Simulation summary

Task: estimate the r2SCAN+rVV10 result for the reaction SiH4(g) → SiH3* + H* (dissociative adsorption) at two neighbouring rebonded atoms at a step's foot (bare Si and bare Si) on clean Si(001)-2×1 with rebonded SB steps (4.73 nm² cell) (remark: this method missed its lab check on barriers; a structure isn't fully relaxed; the steps were kept buckled, though a level form with spins is lower in some methods).
Answer: reverse barrier 2.15 eV